{"formula": "bare θ-TaN(0001), ending in Ta", "xc": "RPBE ΔSCF on r2SCAN+rVV10 geometries", "remark": "its lab check passed, but had no case like this; its calibration, in a metal, may not carry over", "Ta 4f7/2 XPS peak position in the bulk (interior line, binding energy from the Fermi level, calibrated to one measured peak) [eV]": 23.37}